NaLi2VBr6 (space group R3, rhombohedral) was studied in hybrid DFT (HSE06), where its magnitude of the largest V magnetic moment within atomic spheres equals 1.85 μ_B.
AgMgZnF6 (space group C2/c, monoclinic) was studied in hybrid DFT (HSE06), where its magnitude of the largest Ag magnetic moment within atomic spheres equals 0.66 μ_B.
Within hybrid DFT (HSE06), orthorhombic Ca3Mn2O7 (space group Cmc21, orthorhombic) is found to have a magnitude of the largest Mn magnetic moment within atomic spheres of 2.55 μ_B.
CaMn3O6 (space group Cmc21, orthorhombic) was studied in hybrid DFT (HSE06), where its magnitude of the largest Mn magnetic moment within atomic spheres equals 3.36 μ_B.
CuGa2Se3S (space group P1) was studied in hybrid DFT (HSE06), where its magnitude of the largest Cu magnetic moment within atomic spheres equals 0.33 μ_B and its magnitude of the largest Se magnetic moment within atomic spheres equals 0.16 μ_B.
NiMn5Br12 (space group C2/m, monoclinic) was studied in hybrid DFT (HSE06), where its magnitude of the largest Mn magnetic moment within atomic spheres equals 4.56 μ_B and its magnitude of the largest Ni magnetic moment within atomic spheres equals 1.65 μ_B.
Within hybrid DFT (HSE06), MgMnUO6 (space group P42nm, tetragonal) is found to have a magnitude of the largest Mn magnetic moment within atomic spheres of 2.65 μ_B.
MnGe2O6 (space group C2/c, monoclinic) was studied in hybrid DFT (HSE06), where its magnitude of the largest Mn magnetic moment within atomic spheres equals 2.54 μ_B.
Within hybrid DFT (HSE06), AgBiNiF6 (space group P-31c, trigonal) is found to have a magnitude of the largest Ni magnetic moment within atomic spheres of 1.76 μ_B.
Within hybrid DFT (HSE06), Na3In2CrO6 (space group C2/m, monoclinic) is found to have a magnitude of the largest Cr magnetic moment within atomic spheres of 2.53 μ_B.
Within hybrid DFT (HSE06), CrTi6O12 (space group P-1, triclinic) is found to have a magnitude of the largest Cr magnetic moment within atomic spheres of 2.46 μ_B and a magnitude of the largest Ti magnetic moment within atomic spheres of 0.70 μ_B.
Experimentally, LaCrO3 (perovskite, Pnma) has an ordered moment of 2.8 μB (for Cr). lanthanum orthochromite (space group Imma, orthorhombic) was studied in hybrid DFT (HSE06), where its magnitude of the largest Cr magnetic moment within atomic spheres equals 2.40 μ_B.
BaSrCu2O4 (space group P4/mmm) was studied in hybrid DFT (HSE06), where its magnitude of the largest Cu magnetic moment within atomic spheres equals 0.64 μ_B.
Within hybrid DFT (HSE06), Rb2AuO2 (space group I4/mmm) is found to have a magnitude of the largest O magnetic moment within atomic spheres of 0.34 μ_B and a magnitude of the largest Au magnetic moment within atomic spheres of 0.24 μ_B.
SrCuCo2F8 (space group Cmmm, orthorhombic) was studied in hybrid DFT (HSE06), where its magnitude of the largest Co magnetic moment within atomic spheres equals 2.65 μ_B and its magnitude of the largest Cu magnetic moment within atomic spheres equals 0.83 μ_B.
VClF (space group C2/m, monoclinic) was studied in hybrid DFT (HSE06), where its magnitude of the largest V magnetic moment within atomic spheres equals 2.23 μ_B.
Ba5Ir2O10 (space group C2221, orthorhombic) was studied in hybrid DFT (HSE06), where its magnitude of the largest Ir magnetic moment within atomic spheres equals 0.70 μ_B and its magnitude of the largest O magnetic moment within atomic spheres equals 0.21 μ_B.
Fe(H2PO4)2·2H2O (space group P21/c, monoclinic) was studied in hybrid DFT (HSE06), where its magnitude of the largest Fe magnetic moment within atomic spheres equals 3.52 μ_B.
Li4NiOsO6 (space group C2, monoclinic) was studied in hybrid DFT (HSE06), where its magnitude of the largest Ni magnetic moment within atomic spheres equals 1.67 μ_B, its magnitude of the largest Os magnetic moment within atomic spheres equals 0.93 μ_B and its magnitude of the largest O magnetic moment within atomic spheres equals 0.15 μ_B.
BeVF5 (space group C2/c, monoclinic) was studied in hybrid DFT (HSE06), where its magnitude of the largest V magnetic moment within atomic spheres equals 1.55 μ_B.
Within hybrid DFT (HSE06), CoPd2S2 (space group Ibam, orthorhombic) is found to have a magnitude of the largest Co magnetic moment within atomic spheres of 1.79 μ_B.
FrNi(CO3)2 (space group R-3) was studied in hybrid DFT (HSE06), where its magnitude of the largest Ni magnetic moment within atomic spheres equals 1.58 μ_B.
Within hybrid DFT (HSE06), NiRh2O6 (space group P-31m, trigonal) is found to have a magnitude of the largest Ni magnetic moment within atomic spheres of 1.60 μ_B, a magnitude of the largest Rh magnetic moment within atomic spheres of 0.65 μ_B and a magnitude of the largest O magnetic moment within atomic spheres of 0.33 μ_B.
Within hybrid DFT (HSE06), Co2(OH)3Cl (space group C2/m) is found to have a magnitude of the largest Co magnetic moment within atomic spheres of 2.65 μ_B.
CaGeIrO5 (space group C2/c, monoclinic) was studied in hybrid DFT (HSE06), where its magnitude of the largest Ir magnetic moment within atomic spheres equals 0.36 μ_B.
C16H14CuO6 (space group P21/c, monoclinic) was studied in hybrid DFT (HSE06), where its magnitude of the largest Cu magnetic moment within atomic spheres equals 0.78 μ_B.
Within hybrid DFT (HSE06), KAg2MnBr8 (space group P-1, triclinic) is found to have a magnitude of the largest Mn magnetic moment within atomic spheres of 4.51 μ_B and a magnitude of the largest Ag magnetic moment within atomic spheres of 0.18 μ_B.
Ca3Fe7Si6O24 (space group P1, triclinic) was studied in hybrid DFT (HSE06), where its magnitude of the largest Fe magnetic moment within atomic spheres equals 4.09 μ_B and its magnitude of the largest O magnetic moment within atomic spheres equals 0.12 μ_B.
Within hybrid DFT (HSE06), K4U3Si4O17 (space group C2/m, monoclinic) is found to have a magnitude of the largest U magnetic moment within atomic spheres of 1.67 μ_B.
BaV4F12 (space group I4/mmm, tetragonal) was studied in hybrid DFT (HSE06), where its magnitude of the largest V magnetic moment within atomic spheres equals 1.91 μ_B.
Within hybrid DFT (HSE06), TlCrSnCl6 (space group P312, trigonal) is found to have a magnitude of the largest Cr magnetic moment within atomic spheres of 2.76 μ_B.
BaAg2BiF8 (space group Pmn21) was studied in hybrid DFT (HSE06), where its magnitude of the largest Ag magnetic moment within atomic spheres equals 0.54 μ_B.